Simulation summary

formula, space group, functional, result
Cr2 Hf1 N5 Nb2, Imm2, PBEsol, "crystallographic density Dx 8.920 g cm⁻³; mean distance to the closest neighbouring atom 2.108 Å; unit-cell parameter a 3.070 Å; lattice parameter b 4.293 Å; c 15.21 Å; ⟨dNN⟩ (Hf site, 6-fold coordination) 2.171 Å"
In1 P3 Ti4, P63/mmc, r2SCAN, "crystallographic density Dx 4.915 g cm⁻³; mean distance to the closest neighbouring atom 2.497 Å; unit-cell parameter a 3.473 Å; c 25.82 Å; ⟨dNN⟩ (P site, 6-fold coordination) 2.455 Å"
Cr1 In1 Rh2, I4/mmm, PBEsol, "crystallographic density Dx 10.54 g cm⁻³; mean distance to the closest neighbouring atom 2.701 Å; unit-cell parameter a 4.059 Å; c 7.129 Å; ⟨dNN⟩ (In site, 12-fold coordination) 2.757 Å"
Mg1 Pb1 Se1 Te1, Pmm2, PBEsol, "crystallographic density Dx 6.235 g cm⁻³; mean distance to the closest neighbouring atom 2.802 Å; unit-cell parameter a 4.361 Å; lattice parameter b 5.880 Å; c 4.551 Å; ⟨dNN⟩ (Pb site, 4-fold coordination) 3.033 Å"
Al1 Ga1 In2 Se4, I-4, HSE06, "crystallographic density Dx 4.727 g cm⁻³; mean distance to the closest neighbouring atom 2.608 Å; unit-cell parameter a 7.245 Å; c 8.596 Å; ⟨dNN⟩ (Se site, 2-fold coordination) 2.409 Å"
Ag1 Cu1 Pd4 Sn2, P4/nmm, r2SCAN, "crystallographic density Dx 10.75 g cm⁻³; mean distance to the closest neighbouring atom 2.738 Å; unit-cell parameter a 4.453 Å; c 13.00 Å; ⟨dNN⟩ (Cu site, 8-fold coordination) 2.712 Å"
K1 N2 P1, Fd-3m, HSE06, "crystallographic density Dx 3.215 g cm⁻³; mean distance to the closest neighbouring atom 1.969 Å; unit-cell parameter a 7.401 Å; ⟨dNN⟩ (P site, 4-fold coordination) 1.602 Å"
Al1 Ga3 Se4 Sn4, Pm, r²SCAN+rVV10, crystallographic density Dx 5.062 g cm⁻³; mean distance to the closest neighbouring atom 2.559 Å; unit-cell parameter a 7.112 Å; lattice parameter b 4.049 Å; c 11.94 Å; interaxial angle β in the conventional cell 101.5 deg
Ce1 O4 W1, C2/c, PBEsol, crystallographic density Dx 8.457 g cm⁻³; mean distance to the closest neighbouring atom 1.979 Å; unit-cell parameter a 6.757 Å; lattice parameter b 11.30 Å; c 5.074 Å; interaxial angle β in the conventional cell 128.1 deg
Au1 Ga2 Ni1 Zn4, P4/mmm, r2SCAN, "crystallographic density Dx 9.143 g cm⁻³; mean distance to the closest neighbouring atom 2.526 Å; unit-cell parameter a 4.820 Å; c 5.133 Å; ⟨dNN⟩ (Au site, 10-fold coordination) 2.713 Å"
C4H10N2Se4, P21/c, r²SCAN+D3(BJ), crystallographic density Dx 2.787 g cm⁻³; mean distance to the closest neighbouring atom 1.248 Å; unit-cell parameter a 3.525 Å; lattice parameter b 10.18 Å; c 13.37 Å; interaxial angle β in the conventional cell 92.69 deg
Bi5 Co5 V4, I-4, r2SCAN, crystallographic density Dx 10.18 g cm⁻³; mean distance to the closest neighbouring atom 2.422 Å; unit-cell parameter a 9.246 Å; c 5.891 Å; mean distance between the Bi site and its first-shell neighbors 2.775 Å